First-principles data

adsorbed Ni(CO)4 on alpha-cristobalite SiO2(101), 4.9 single SiOH/nm², molecular adsorption, coverage 0.61 nm⁻²
functional: r²SCAN+rVV10
minimum H-bond length, surface O-H···O (H···acceptor distance): 2.27 Å